Simulation summary

At the r²SCAN level, ScNi2P2 (Pnma) shows a K0 of 150 GPa.
At the r²SCAN level, the (1 1 -1) B₅O₁₀TlZn surface (P2₁/c) shows a surface energy of 0.8 J/m².